Computed values

r2SCAN predicts that FeK$_2$GeTe$_4$ (I$\bar{4}$2m) (uniaxial strain ∥ [001]: -0.5%) has a unit-cell parameter a of 8.601 Å, a c-axis length of 7.086 Å, a ρ of 4.543 g cm⁻³, an average nearest-neighbor distance ⟨d$_{NN}$⟩ of 2.864 Å, a shortest Ge–neighbor distance in the first coordination shell of 2.650 Å and a longest center-to-vertex distance in the Ge coordination polyhedron of 2.650 Å.